{"compound": "Fe2CoNi2", "space_group": "I4mm", "method": "PBEsol", "highest spin moment of any atom [Bohr magnetons]": 2.371}
{"compound": "Y3Au2", "space_group": "P4/mbm", "system": "(100) surface, 8.0 Å film", "method": "MACE-MPA-0 (machine-learned potential)", "surface energy γ [J/m²]": 0.92}